First-principles data

| compound | symmetry | system | method | remark | result | measured |
|---|---|---|---|---|---|---|
| B$_3$P$_2$Bi | P3m1 | - | PBEsol | without LO-TO splitting | highest Γ-point phonon frequency 788 cm⁻¹ | - |
| SrMg2SnSi | I4mm | - | HSE06 | - | V/N 25.3 Å³/atom | - |
| MoW3 | Immm | -2% biaxial strain in the (010) plane | PET-OMat-S (machine-learned potential) | - | wavenumber of the lowest-lying optical phonon at the Brillouin zone centre (negative if imaginary) 139.3 cm⁻¹ | - |
| tetragonal BaO$_2$ | - | - | r2SCAN | - | lattice parameter along the a axis 3.810 Å; ρ 5.648 g/cm³; mean separation ⟨d⟩ between barium and its 10 closest neighbors 2.773 Å | a = 5.351 Å (tetragonal), density = 5.43 g/cm³ (tetragonal) |